At the PBEsol level, the band of the N-H stretch of hydrogen-bonded NH2 bonded to Al (one mode per cell) at the reacting site after the step N-H* + HfCl4 → N-HfCl3* + HCl on AlN(10-10) slab with a single H adsorbed on every top-layer N and a single NH2 on every top-layer Al (computational cell 0.9 nm² in area) (remark: the product may have lower forms) shows a band position (harmonic approximation) of 3176 cm-1.